- Hf2Ta3Pt in R-3m: DFT-r2SCAN lowest zone-center optical phonon frequency (negative if imaginary) 82.89 cm⁻¹
- Mn3Co in Pmmm: DFT-PBEsol (remark: doubtful; without LO-TO splitting) highest phonon wavenumber at q = 0 (without LO–TO splitting) 258 cm⁻¹
- BeMgSn2As4 in I-42m: DFT-PBEsol c44 39.97 GPa, Poisson's ratio (Hill) 0.283, longitudinal sound speed in the polycrystalline material 4.527 km s⁻¹, transverse acoustic velocity v_T in polycrystalline form 2.490 km s⁻¹, elastic-constant Debye temperature T_D 284.7 K
- Mg3ZnO4 in Imm2: RS-DDH calculated E_g^dir 5.699 eV